Computed values

Task: estimate the rev-vdW-DF2 result for the reaction Cu(hfac)(cod)* → Cu(hfac)* + cod* on Al/Cu-terminated θ-CuAl2(101) (cod: 1,5-cyclooctadiene, hfac: hexafluoroacetylacetonate) (remark: it probably has a faster way to split).
Answer: Cu-C distance in the transition state (breaking bond) 2.64 Å, magnitude of the transition state's imaginary frequency (rigid slab) 40 cm-1, net Bader charge on the adsorbate in the transition state -1.69 e and zero-point correction to the forward barrier -0.03 eV